[RPBE on rescaled PBEsol geometries] cubic titanium nitride in Fm-3m, No. 225, ledge along [011] on the (100)-oriented surface, unreconstructed single-layer step, vicinal (7 -1 1) surface, terrace width 10.4 Å, most stable edge termination in PBEsol at mid-range chemical potentials, lowest-coordinated atom 3-fold N, excess of 0.5 N atoms per period relative to bulk plus terraces (remark: such dipoles came out smaller than the few measured ones): dipole moment per step-edge period μ_step (positive for a work function decrease) = -0.633 D